Relaxed structures from a DFT study of the etch step (*O)2SiF2 + ClF3(g) → (*O)SiF3 + *OClF2 (ClF3 breaking the Si-O back bond) on α-quartz SiO2(0001) with 9.7 geminal silanols per nm²

They can include metastable forms, forms that only their symmetry keeps from distorting, and reference structures, such as a clean host or a free molecule. Many lattices were held, and may come from another functional. Learned potentials proposed many of the starting structures, and made any amorphous part.

A slab (1 Cl, 5 F, 26 H, 82 O and 35 Si atoms), relaxed in r2SCAN+rVV10 with the first 56 atoms held:
149
Lattice="12.8783 0 0 -6.4392 11.153 0 0 0 27.5" pbc="T T F"
O 4.898 0.035 6
H 0.004 0.703 6.009
O 0.299 1.628 6
H 8.283 2.296 6.009
O 8.578 3.221 6
H 3.683 3.89 6.009
O 3.978 4.815 6
H -0.916 5.483 6.009
O -0.621 6.408 6
H 7.363 7.076 6.009
O 7.658 8.001 6
H 2.764 8.669 6.009
O 3.058 9.595 6
H -1.836 10.263 6.009
H 6.634 0.006 6.192
H 2.035 1.599 6.192
H 10.314 3.192 6.192
H 5.714 4.786 6.192
H 1.115 6.379 6.192
H -3.484 7.972 6.192
H 4.794 9.565 6.192
O 7.541 0.274 6.441
O 2.942 1.867 6.441
O -1.658 3.46 6.441
O 6.621 5.053 6.441
O 2.022 6.647 6.441
O -2.578 8.24 6.441
O 5.701 9.833 6.441
Si 4.106 0.968 7.098
Si -0.493 2.562 7.098
Si 7.786 4.155 7.098
Si 3.187 5.748 7.098
Si -1.413 7.341 7.098
Si 6.866 8.935 7.098
Si 2.267 10.528 7.098
O 9.677 0.513 7.697
O 5.077 2.107 7.697
O 0.478 3.7 7.697
O 8.757 5.293 7.697
O 4.157 6.887 7.697
O -0.442 8.48 7.697
O -5.042 10.073 7.697
O -0.869 1.538 8.291
O 7.41 3.131 8.291
O 2.81 4.724 8.291
O -1.789 6.317 8.291
O 6.49 7.911 8.291
O 1.891 9.504 8.291
O -2.709 11.097 8.291
Si 10.744 0.739 8.89
Si 6.144 2.333 8.89
Si 1.545 3.926 8.89
Si -3.054 5.519 8.89
Si 5.225 7.113 8.89
Si 0.625 8.706 8.89
Si -3.974 10.299 8.89
O 6.637 0.911 9.463
O 2.044 2.519 9.501
O 10.304 4.095 9.47
O 5.688 5.689 9.487
O 1.096 7.298 9.521
O -3.501 8.88 9.485
O 4.796 10.477 9.48
O 10.021 1.56 10.072
O 5.474 3.159 10.106
O 0.847 4.765 10.082
O 9.151 6.36 10.1
O 4.543 7.947 10.095
O -0.068 9.549 10.087
O -4.642 11.139 10.101
Si 1.743 1.48 10.703
Si 9.964 3.057 10.662
Si 5.416 4.658 10.703
Si 0.811 6.246 10.719
Si -3.767 7.856 10.708
Si 4.499 9.445 10.687
Si -0.096 11.046 10.681
O 4.889 0.153 11.335
O 0.265 1.7 11.319
O 8.497 3.304 11.275
O 3.037 9.671 11.333
O 3.949 4.835 11.358
O -0.641 6.458 11.4
O 7.666 8.088 11.391
O 7.463 0.12 11.822
O -1.815 3.244 11.826
O 6.536 4.918 11.84
O -2.623 8.11 11.826
O 5.625 9.673 11.824
O 2.847 1.695 11.877
O 1.945 6.436 11.86
Si -0.483 2.598 12.436
Si 4.186 1.032 12.492
Si 7.857 4.219 12.451
Si 3.241 5.725 12.507
Si -1.352 7.394 12.516
Si 6.904 8.979 12.508
Si 2.346 10.608 12.458
O 9.833 0.575 12.945
O 0.52 3.778 12.894
O 8.957 5.284 12.954
O -0.274 8.484 13.034
O 5.209 2.119 13.088
O 4.298 6.799 13.059
O -4.948 10.113 13.056
O 3.773 0.078 13.744
O 7.453 3.325 13.729
O -0.814 1.712 13.753
O 2.775 4.811 13.772
O -1.839 6.588 13.823
O 6.461 8.102 13.778
O 1.933 9.742 13.76
Si 10.785 0.824 14.246
Si 1.404 4.087 14.203
Si -3.915 10.369 14.247
Si 6.237 2.442 14.312
Si -3.016 5.563 14.286
Si 5.247 7.183 14.322
Si 0.717 8.817 14.273
O -2.114 4.311 14.812
H 1.164 1.958 14.881
O 1.819 2.673 14.939
O 1.463 7.553 14.949
F -3.326 9.047 14.872
O 5.01 10.662 14.866
O 6.978 1.159 14.958
O 6.031 5.955 15.012
H 10.355 3.483 15.141
H 1.023 6.695 15.145
H 4.575 9.831 15.134
H 6.572 0.296 15.177
O 0.578 5.056 15.216
H 5.661 5.077 15.25
H 8.969 1.569 15.312
O 9.927 1.744 15.294
H -0.381 4.844 15.263
H 7.967 6.164 15.329
H 3.364 7.861 15.31
O 4.319 8.057 15.346
O 5.476 3.372 15.408
O -0.134 9.715 15.355
F -4.651 11.119 15.424
O 8.931 6.149 15.457
H -1.038 9.43 15.532
H 4.866 2.949 16.045
F 3.874 2.079 17.082
Cl 2.132 2.536 17.315
F 0.495 2.947 17.591
F 2.37 2.395 18.916

A slab (1 Cl, 5 F, 26 H, 82 O and 35 Si atoms), relaxed in r2SCAN+rVV10 with the first 56 atoms held:
149
Lattice="12.8783 0 0 -6.4392 11.153 0 0 0 27.5" pbc="T T F"
O 4.898 0.035 6
H 0.004 0.703 6.009
O 0.299 1.628 6
H 8.283 2.296 6.009
O 8.578 3.221 6
H 3.683 3.89 6.009
O 3.978 4.815 6
H -0.916 5.483 6.009
O -0.621 6.408 6
H 7.363 7.076 6.009
O 7.658 8.001 6
H 2.764 8.669 6.009
O 3.058 9.595 6
H -1.836 10.263 6.009
H 6.634 0.006 6.192
H 2.035 1.599 6.192
H 10.314 3.192 6.192
H 5.714 4.786 6.192
H 1.115 6.379 6.192
H -3.484 7.972 6.192
H 4.794 9.565 6.192
O 7.541 0.274 6.441
O 2.942 1.867 6.441
O -1.658 3.46 6.441
O 6.621 5.053 6.441
O 2.022 6.647 6.441
O -2.578 8.24 6.441
O 5.701 9.833 6.441
Si 4.106 0.968 7.098
Si -0.493 2.562 7.098
Si 7.786 4.155 7.098
Si 3.187 5.748 7.098
Si -1.413 7.341 7.098
Si 6.866 8.935 7.098
Si 2.267 10.528 7.098
O 9.677 0.513 7.697
O 5.077 2.107 7.697
O 0.478 3.7 7.697
O 8.757 5.293 7.697
O 4.157 6.887 7.697
O -0.442 8.48 7.697
O -5.042 10.073 7.697
O -0.869 1.538 8.291
O 7.41 3.131 8.291
O 2.81 4.724 8.291
O -1.789 6.317 8.291
O 6.49 7.911 8.291
O 1.891 9.504 8.291
O -2.709 11.097 8.291
Si 10.744 0.739 8.89
Si 6.144 2.333 8.89
Si 1.545 3.926 8.89
Si -3.054 5.519 8.89
Si 5.225 7.113 8.89
Si 0.625 8.706 8.89
Si -3.974 10.299 8.89
O 6.594 0.911 9.501
O 2.047 2.522 9.505
O 10.301 4.089 9.46
O 5.681 5.692 9.499
O 1.126 7.293 9.49
O -3.487 8.88 9.473
O 4.833 10.497 9.494
O 9.989 1.562 10.058
O 5.472 3.17 10.102
O 0.817 4.755 10.063
O 9.158 6.359 10.103
O 4.568 7.96 10.099
O -0.062 9.541 10.095
O -4.65 11.137 10.097
Si 9.924 3.059 10.644
Si 1.754 1.477 10.704
Si 5.397 4.661 10.711
Si 0.771 6.245 10.667
Si -3.769 7.863 10.699
Si 4.547 9.456 10.699
Si -0.117 11.031 10.717
O 0.268 1.719 11.313
O 8.471 3.357 11.267
O -0.698 6.497 11.271
O 3.067 9.685 11.3
O 4.883 0.08 11.422
O 3.919 4.839 11.355
O 7.659 8.1 11.355
O 7.479 0.112 11.83
O 11.008 3.222 11.826
O -2.643 8.118 11.836
O 2.858 1.683 11.866
O 6.491 4.919 11.878
O 1.85 6.39 11.864
O 5.657 9.684 11.855
Si -0.515 2.612 12.398
Si 2.375 10.597 12.437
Si 7.827 4.233 12.474
Si 3.169 5.714 12.485
Si -1.343 7.395 12.456
Si 6.926 8.94 12.538
Si 4.107 0.924 12.578
O 9.871 0.555 12.941
O 0.428 3.849 12.851
O 8.895 5.297 13.039
O 4.135 6.849 13.047
O -0.225 8.444 12.973
O 5.155 2.026 13.166
O -4.901 9.991 13.175
O 7.433 3.268 13.704
O -1.753 6.483 13.712
O 6.413 7.924 13.673
O 1.993 9.691 13.72
O 3.603 0.062 13.818
O -0.801 1.751 13.756
O 2.726 4.769 13.761
Si 10.806 0.827 14.244
Si 1.31 4.135 14.153
Si 0.741 8.807 14.222
Si 6.268 2.323 14.292
Si -2.99 5.61 14.299
Si 5.139 7.169 14.283
Si -3.886 10.05 14.473
H 0.839 1.983 14.701
F -2.597 9.044 14.665
O 1.604 2.598 14.788
O 7.104 1.089 14.922
O -2.186 4.319 14.885
O 5.07 10.716 14.911
O 5.682 5.856 15.036
O 1.461 7.551 14.95
H 6.724 0.2 15.129
H 10.271 3.468 15.13
H 5.23 5.002 15.053
H 4.678 9.839 15.12
H 0.978 6.739 15.198
H -1.076 9.591 15.189
H 8.96 1.541 15.251
O 9.916 1.745 15.271
H -0.456 4.827 15.267
O 0.514 5.014 15.252
H 3.37 7.999 15.325
O 4.326 8.181 15.285
O -0.114 9.735 15.266
H 8.679 7.181 15.42
F -4.745 8.955 15.383
O 5.44 3.12 15.475
O 9.113 6.317 15.511
F -4.273 11.145 15.704
Cl 2.805 1.993 16.347
H 5.962 3.331 16.258
F 2.97 3.559 16.744
F 3.784 1.483 17.57

A slab (1 Cl, 5 F, 26 H, 82 O and 35 Si atoms), relaxed in r2SCAN+rVV10 with the first 56 atoms held:
149
Lattice="12.8783 0 0 -6.4392 11.153 0 0 0 27.5" pbc="T T F"
O 4.898 0.035 6
H 0.004 0.703 6.009
O 0.299 1.628 6
H 8.283 2.296 6.009
O 8.578 3.221 6
H 3.683 3.89 6.009
O 3.978 4.815 6
H -0.916 5.483 6.009
O -0.621 6.408 6
H 7.363 7.076 6.009
O 7.658 8.001 6
H 2.764 8.669 6.009
O 3.058 9.595 6
H -1.836 10.263 6.009
H 6.634 0.006 6.192
H 2.035 1.599 6.192
H 10.314 3.192 6.192
H 5.714 4.786 6.192
H 1.115 6.379 6.192
H -3.484 7.972 6.192
H 4.794 9.565 6.192
O 7.541 0.274 6.441
O 2.942 1.867 6.441
O -1.658 3.46 6.441
O 6.621 5.053 6.441
O 2.022 6.647 6.441
O -2.578 8.24 6.441
O 5.701 9.833 6.441
Si 4.106 0.968 7.098
Si -0.493 2.562 7.098
Si 7.786 4.155 7.098
Si 3.187 5.748 7.098
Si -1.413 7.341 7.098
Si 6.866 8.935 7.098
Si 2.267 10.528 7.098
O 9.677 0.513 7.697
O 5.077 2.107 7.697
O 0.478 3.7 7.697
O 8.757 5.293 7.697
O 4.157 6.887 7.697
O -0.442 8.48 7.697
O -5.042 10.073 7.697
O -0.869 1.538 8.291
O 7.41 3.131 8.291
O 2.81 4.724 8.291
O -1.789 6.317 8.291
O 6.49 7.911 8.291
O 1.891 9.504 8.291
O -2.709 11.097 8.291
Si 10.744 0.739 8.89
Si 6.144 2.333 8.89
Si 1.545 3.926 8.89
Si -3.054 5.519 8.89
Si 5.225 7.113 8.89
Si 0.625 8.706 8.89
Si -3.974 10.299 8.89
O 10.37 4.092 9.406
O 2.058 2.522 9.493
O 5.691 5.699 9.506
O 1.112 7.297 9.509
O -3.493 8.873 9.468
O 4.827 10.49 9.477
O 6.52 0.91 9.551
O 10.002 1.566 10.057
O 5.474 3.182 10.097
O 0.82 4.756 10.066
O 9.164 6.342 10.109
O 4.556 7.958 10.093
O -0.077 9.543 10.098
O -4.623 11.141 10.11
Si 9.982 3.08 10.599
Si 1.781 1.487 10.702
Si 5.397 4.667 10.715
Si 0.77 6.24 10.688
Si -3.772 7.851 10.69
Si 4.539 9.457 10.687
Si -0.142 11.013 10.766
O 8.513 3.448 11.134
O 0.307 1.721 11.328
O -0.694 6.487 11.314
O 7.636 8.052 11.314
O 3.068 9.698 11.302
O 3.923 4.84 11.359
O 4.887 0.012 11.584
O 7.483 0.117 11.838
O 2.923 1.719 11.835
O -1.828 3.238 11.794
O -2.653 8.115 11.828
O 5.668 9.688 11.821
O 6.494 4.907 11.89
O 1.857 6.385 11.876
Si -0.487 2.62 12.407
Si 7.889 4.257 12.384
Si 2.382 10.605 12.447
Si 3.17 5.701 12.503
Si -1.355 7.408 12.474
Si 6.912 8.899 12.491
Si 4.118 0.982 12.64
O 0.466 3.839 12.868
O 9.863 0.571 12.95
O 8.92 5.338 12.98
O -0.254 8.477 12.988
O 4.141 6.832 13.061
O -4.858 9.914 13.106
O 5.221 2.02 13.235
O 7.607 3.183 13.55
O 6.38 7.918 13.642
O -0.799 1.757 13.742
O 1.992 9.685 13.716
O 2.748 4.747 13.768
O -1.788 6.55 13.762
O 3.411 0.327 13.988
Si 10.825 0.835 14.241
Si 1.341 4.105 14.187
Si 0.732 8.82 14.23
Si 6.439 2.347 14.256
Si -2.992 5.589 14.28
Si 5.102 7.209 14.312
Si -4.107 10.02 14.545
F -2.654 9.294 14.73
O -2.161 4.291 14.795
O 7.224 1.105 14.923
H 1.003 1.934 14.872
O 1.685 2.632 14.888
O 5.086 10.708 14.871
H 5.501 5.037 15.036
O 1.427 7.561 14.964
H 6.819 0.23 15.144
H 10.308 3.443 15.077
H 4.664 9.846 15.096
H -0.44 4.835 15.245
O 0.526 5.028 15.239
O 5.55 5.984 15.235
H 0.963 6.727 15.183
O 4.285 8.274 15.248
H 9.008 1.525 15.297
O 9.96 1.747 15.293
H 3.341 8.059 15.342
H -1.049 9.674 15.265
O -0.084 9.791 15.27
O 5.753 3.312 15.394
H 8.597 7.041 15.446
F -4.774 8.755 15.358
O 9.06 6.189 15.514
F -4.852 11.059 15.517
Cl 3.442 1.694 15.652
H 6.256 3.461 16.202
F 4.72 0.849 16.283
F 3.425 2.742 16.944

A slab (1 Cl, 5 F, 26 H, 82 O and 35 Si atoms), relaxed in r2SCAN+rVV10 with the first 56 atoms held:
149
Lattice="12.8783 0 0 -6.4392 11.153 0 0 0 27.5" pbc="T T F"
O 4.898 0.035 6
H 0.004 0.703 6.009
O 0.299 1.628 6
H 8.283 2.296 6.009
O 8.578 3.221 6
H 3.683 3.89 6.009
O 3.978 4.815 6
H -0.916 5.483 6.009
O -0.621 6.408 6
H 7.363 7.076 6.009
O 7.658 8.001 6
H 2.764 8.669 6.009
O 3.058 9.595 6
H -1.836 10.263 6.009
H 6.634 0.006 6.192
H 2.035 1.599 6.192
H 10.314 3.192 6.192
H 5.714 4.786 6.192
H 1.115 6.379 6.192
H -3.484 7.972 6.192
H 4.794 9.565 6.192
O 7.541 0.274 6.441
O 2.942 1.867 6.441
O -1.658 3.46 6.441
O 6.621 5.053 6.441
O 2.022 6.647 6.441
O -2.578 8.24 6.441
O 5.701 9.833 6.441
Si 4.106 0.968 7.098
Si -0.493 2.562 7.098
Si 7.786 4.155 7.098
Si 3.187 5.748 7.098
Si -1.413 7.341 7.098
Si 6.866 8.935 7.098
Si 2.267 10.528 7.098
O 9.677 0.513 7.697
O 5.077 2.107 7.697
O 0.478 3.7 7.697
O 8.757 5.293 7.697
O 4.157 6.887 7.697
O -0.442 8.48 7.697
O -5.042 10.073 7.697
O -0.869 1.538 8.291
O 7.41 3.131 8.291
O 2.81 4.724 8.291
O -1.789 6.317 8.291
O 6.49 7.911 8.291
O 1.891 9.504 8.291
O -2.709 11.097 8.291
Si 10.744 0.739 8.89
Si 6.144 2.333 8.89
Si 1.545 3.926 8.89
Si -3.054 5.519 8.89
Si 5.225 7.113 8.89
Si 0.625 8.706 8.89
Si -3.974 10.299 8.89
O -3.459 8.879 9.441
O 6.588 0.912 9.508
O 2.045 2.515 9.49
O 10.319 4.098 9.464
O 5.676 5.686 9.486
O 1.091 7.301 9.538
O 4.829 10.489 9.483
O 9.986 1.556 10.051
O 5.469 3.159 10.101
O 0.822 4.754 10.068
O 9.15 6.381 10.093
O 4.57 7.951 10.103
O -0.087 9.55 10.083
O -4.604 11.135 10.127
Si 9.948 3.052 10.638
Si 1.78 1.489 10.709
Si 5.387 4.654 10.697
Si 0.779 6.229 10.714
Si -3.724 7.888 10.688
Si 4.526 9.452 10.685
Si -0.111 11.029 10.722
O 8.475 3.351 11.216
O 0.306 1.689 11.34
O 3.906 4.795 11.325
O 3.047 9.674 11.282
O -0.675 6.44 11.384
O 7.736 8.236 11.367
O 4.908 0.112 11.481
O 7.476 0.089 11.834
O 2.92 1.752 11.841
O 11.032 3.183 11.817
O 6.497 4.921 11.847
O -2.583 8.14 11.8
O 5.629 9.68 11.847
O 1.888 6.365 11.882
Si -0.505 2.565 12.432
Si 7.868 4.275 12.399
Si 2.367 10.573 12.44
Si 4.223 1.113 12.548
Si 3.162 5.607 12.51
Si -1.339 7.404 12.506
Si 6.861 8.905 12.541
O 9.835 0.552 12.93
O 0.419 3.798 12.896
O 8.956 5.365 12.869
O -0.23 8.462 13.017
O 5.294 2.188 13.116
O 4.171 6.663 13.13
O -5.165 9.9 13.517
O 6.385 7.773 13.554
O -0.824 1.671 13.746
O 7.564 3.38 13.705
O 2.731 4.635 13.741
O 2.021 9.644 13.716
O -1.845 6.625 13.824
O 3.663 0.305 13.901
Si 10.781 0.782 14.235
Si 1.335 3.996 14.206
Si -3.067 5.634 14.239
Si 0.794 8.74 14.243
Si 6.403 2.444 14.3
Si 5.187 7.038 14.326
O 7.201 1.117 14.779
O -2.231 4.35 14.796
O 4.99 10.592 14.826
O 1.719 2.549 14.865
O 1.51 7.442 14.884
H 6.797 0.282 15.087
H 1.013 1.921 15.075
H 10.238 3.509 15.081
O 5.975 5.865 15.091
H 1.039 6.615 15.129
Si -5.008 9.834 15.116
H 4.546 9.761 15.093
H -0.434 4.823 15.234
O 0.538 4.962 15.246
H 8.979 1.508 15.293
O 9.939 1.693 15.299
H 5.694 4.956 15.33
H 7.901 6.185 15.307
O 8.864 6.324 15.34
H 3.372 7.827 15.29
O 4.33 8.016 15.32
Cl 3.608 1.261 15.359
O 0.034 9.66 15.359
O 5.757 3.298 15.523
F -3.526 9.482 15.517
H -0.891 9.478 15.559
F 1.105 0.092 15.744
F 6.988 8.805 15.901
F 4.841 0.371 16.02
H 5.113 2.956 16.18
F 3.766 2.271 16.908

A slab (1 Cl, 5 F, 26 H, 82 O and 35 Si atoms), relaxed in r2SCAN+rVV10 with the first 56 atoms held:
149
Lattice="12.8783 0 0 -6.4392 11.153 0 0 0 27.5" pbc="T T F"
O 4.898 0.035 6
H 0.004 0.703 6.009
O 0.299 1.628 6
H 8.283 2.296 6.009
O 8.578 3.221 6
H 3.683 3.89 6.009
O 3.978 4.815 6
H -0.916 5.483 6.009
O -0.621 6.408 6
H 7.363 7.076 6.009
O 7.658 8.001 6
H 2.764 8.669 6.009
O 3.058 9.595 6
H -1.836 10.263 6.009
H 6.634 0.006 6.192
H 2.035 1.599 6.192
H 10.314 3.192 6.192
H 5.714 4.786 6.192
H 1.115 6.379 6.192
H -3.484 7.972 6.192
H 4.794 9.565 6.192
O 7.541 0.274 6.441
O 2.942 1.867 6.441
O -1.658 3.46 6.441
O 6.621 5.053 6.441
O 2.022 6.647 6.441
O -2.578 8.24 6.441
O 5.701 9.833 6.441
Si 4.106 0.968 7.098
Si -0.493 2.562 7.098
Si 7.786 4.155 7.098
Si 3.187 5.748 7.098
Si -1.413 7.341 7.098
Si 6.866 8.935 7.098
Si 2.267 10.528 7.098
O 9.677 0.513 7.697
O 5.077 2.107 7.697
O 0.478 3.7 7.697
O 8.757 5.293 7.697
O 4.157 6.887 7.697
O -0.442 8.48 7.697
O -5.042 10.073 7.697
O -0.869 1.538 8.291
O 7.41 3.131 8.291
O 2.81 4.724 8.291
O -1.789 6.317 8.291
O 6.49 7.911 8.291
O 1.891 9.504 8.291
O -2.709 11.097 8.291
Si 10.744 0.739 8.89
Si 6.144 2.333 8.89
Si 1.545 3.926 8.89
Si -3.054 5.519 8.89
Si 5.225 7.113 8.89
Si 0.625 8.706 8.89
Si -3.974 10.299 8.89
O 6.643 0.912 9.465
O 2.032 2.51 9.488
O 10.289 4.099 9.488
O 5.699 5.689 9.476
O 1.089 7.29 9.506
O -3.496 8.88 9.48
O 4.787 10.474 9.484
O 10.049 1.57 10.088
O 5.474 3.16 10.104
O 0.853 4.76 10.089
O 9.145 6.364 10.096
O 4.549 7.945 10.098
O -0.065 9.541 10.087
O -4.65 11.131 10.099
Si 1.734 1.476 10.694
Si 10.005 3.063 10.698
Si 5.43 4.662 10.695
Si 0.811 6.248 10.713
Si -3.766 7.859 10.703
Si 4.496 9.442 10.692
Si -0.1 11.039 10.672
O 4.871 0.129 11.297
O 0.269 1.685 11.332
O 3.028 9.655 11.333
O 8.549 3.274 11.366
O 3.967 4.856 11.352
O -0.636 6.458 11.403
O 7.669 8.106 11.391
O 7.447 0.103 11.829
O 2.852 1.699 11.847
O -1.737 3.287 11.823
O 6.566 4.916 11.817
O 1.953 6.46 11.839
O -2.623 8.107 11.82
O 5.615 9.678 11.838
Si 4.183 1.025 12.448
Si -0.437 2.594 12.472
Si 7.863 4.226 12.485
Si 3.254 5.762 12.485
Si -1.352 7.396 12.515
Si 6.913 9 12.507
Si 2.323 10.576 12.461
O 9.814 0.531 12.963
O 5.23 2.114 12.998
O 0.626 3.691 12.978
O 8.947 5.303 12.99
O 4.311 6.86 13.005
O -0.284 8.493 13.032
O -4.95 10.141 13.06
O 3.792 0.096 13.722
O -0.865 1.699 13.744
O 7.392 3.392 13.788
O 2.822 4.879 13.771
O -1.83 6.594 13.827
O 6.475 8.129 13.788
O 1.919 9.72 13.77
Si -3.875 10.358 14.224
Si 10.725 0.878 14.256
Si 6.159 2.474 14.281
Si 1.526 4.052 14.279
Si -3.005 5.58 14.309
Si 5.225 7.235 14.292
Si 0.692 8.809 14.286
F -3.258 9.002 14.748
O -2.105 4.328 14.829
O 6.924 1.226 14.972
O 2.177 2.773 15.039
O 5.943 5.993 15.03
O 1.421 7.542 14.971
O 4.907 10.751 15.037
H 1.003 6.666 15.146
H 4.524 9.845 15.149
H 6.531 0.358 15.19
H 10.354 3.506 15.16
H -0.344 4.788 15.231
O 0.615 4.999 15.249
H 5.539 5.121 15.212
H 8.884 1.649 15.27
O 9.845 1.816 15.263
H 4.282 3.145 15.319
O 5.233 3.346 15.31
H 7.989 6.205 15.35
H 3.347 7.93 15.298
O 4.294 8.165 15.269
O -0.144 9.736 15.355
O 8.948 6.163 15.49
F -4.546 11.026 15.48
H 1.585 2.257 15.616
H -1.027 9.425 15.585
F 0.056 1.828 16.54
Cl 12.231 0.304 17.214
F 5.131 10.047 17.913
F -0.067 0.749 18.667

A slab (1 Cl, 5 F, 26 H, 82 O and 35 Si atoms), relaxed in r2SCAN+rVV10 with the first 56 atoms held:
149
Lattice="12.8783 0 0 -6.4392 11.153 0 0 0 27.5" pbc="T T F"
O 4.898 0.035 6
H 0.004 0.703 6.009
O 0.299 1.628 6
H 8.283 2.296 6.009
O 8.578 3.221 6
H 3.683 3.89 6.009
O 3.978 4.815 6
H -0.916 5.483 6.009
O -0.621 6.408 6
H 7.363 7.076 6.009
O 7.658 8.001 6
H 2.764 8.669 6.009
O 3.058 9.595 6
H -1.836 10.263 6.009
H 6.634 0.006 6.192
H 2.035 1.599 6.192
H 10.314 3.192 6.192
H 5.714 4.786 6.192
H 1.115 6.379 6.192
H -3.484 7.972 6.192
H 4.794 9.565 6.192
O 7.541 0.274 6.441
O 2.942 1.867 6.441
O -1.658 3.46 6.441
O 6.621 5.053 6.441
O 2.022 6.647 6.441
O -2.578 8.24 6.441
O 5.701 9.833 6.441
Si 4.106 0.968 7.098
Si -0.493 2.562 7.098
Si 7.786 4.155 7.098
Si 3.187 5.748 7.098
Si -1.413 7.341 7.098
Si 6.866 8.935 7.098
Si 2.267 10.528 7.098
O 9.677 0.513 7.697
O 5.077 2.107 7.697
O 0.478 3.7 7.697
O 8.757 5.293 7.697
O 4.157 6.887 7.697
O -0.442 8.48 7.697
O -5.042 10.073 7.697
O -0.869 1.538 8.291
O 7.41 3.131 8.291
O 2.81 4.724 8.291
O -1.789 6.317 8.291
O 6.49 7.911 8.291
O 1.891 9.504 8.291
O -2.709 11.097 8.291
Si 10.744 0.739 8.89
Si 6.144 2.333 8.89
Si 1.545 3.926 8.89
Si -3.054 5.519 8.89
Si 5.225 7.113 8.89
Si 0.625 8.706 8.89
Si -3.974 10.299 8.89
O 6.644 0.912 9.466
O 2.032 2.512 9.493
O 10.29 4.103 9.501
O 5.701 5.689 9.474
O 1.084 7.283 9.49
O -3.5 8.883 9.49
O 4.797 10.474 9.475
O 10.054 1.572 10.09
O 5.473 3.16 10.103
O 0.851 4.76 10.091
O 9.143 6.366 10.095
O 4.539 7.945 10.091
O -0.058 9.536 10.092
O -4.652 11.132 10.096
Si 1.731 1.473 10.694
Si 10.013 3.062 10.709
Si 5.433 4.663 10.692
Si 0.807 6.252 10.703
Si -3.774 7.858 10.711
Si 4.493 9.445 10.683
Si -0.099 11.036 10.673
O 4.863 0.114 11.281
O 0.266 1.673 11.332
O 3.024 9.682 11.308
O 8.557 3.27 11.381
O 3.971 4.863 11.352
O -0.631 6.471 11.409
O 7.662 8.1 11.403
O 7.435 0.103 11.84
O -1.725 3.283 11.833
O 6.571 4.914 11.811
O 1.957 6.481 11.818
O -2.633 8.101 11.834
O 5.606 9.665 11.833
O 2.849 1.69 11.851
Si 4.172 0.989 12.442
Si -0.432 2.575 12.483
Si 7.858 4.221 12.492
Si 3.263 5.8 12.463
Si -1.355 7.4 12.525
Si 6.897 8.991 12.518
Si 2.332 10.592 12.454
O 9.8 0.568 12.955
O 5.229 2.069 13.002
O 0.661 3.655 12.983
O 8.942 5.292 13.011
O 4.32 6.9 12.971
O -0.306 8.509 13.057
O -4.976 10.14 13.064
O 3.771 0.047 13.699
O 1.946 9.693 13.742
O -0.845 1.689 13.765
O 7.364 3.386 13.788
O 2.827 4.944 13.768
O -1.825 6.582 13.831
O 6.471 8.117 13.803
Si 10.753 0.821 14.255
Si 6.179 2.409 14.269
Si 1.569 4.057 14.258
Si -2.992 5.56 14.317
Si 5.226 7.208 14.286
Si 0.706 8.816 14.285
Si -3.956 10.435 14.259
O -2.092 4.299 14.819
O 5.977 5.926 14.93
O 4.948 10.657 14.902
O 6.986 1.201 14.967
O 2.353 2.821 14.98
O 1.416 7.527 14.956
F -3.453 9.132 14.983
H 10.371 3.466 15.131
H 0.985 6.666 15.146
H 6.603 0.326 15.204
H 4.231 3.092 15.166
H -0.328 4.731 15.21
H 4.499 9.83 15.153
H 8.934 1.601 15.298
O 9.895 1.764 15.287
H 1.895 2.042 15.322
O 0.634 4.929 15.269
H 5.529 5.131 15.258
H 3.329 7.819 15.297
O 4.282 8.023 15.337
F 1.751 0.16 15.353
O 5.191 3.189 15.35
H 8.027 6.229 15.357
O -0.057 9.773 15.373
O 8.978 6.135 15.514
H -0.955 9.573 15.661
F 4.46 0.49 16.499
Cl 4.951 1.894 17.49
F 5.402 3.199 18.494
F 4.723 0.973 18.807
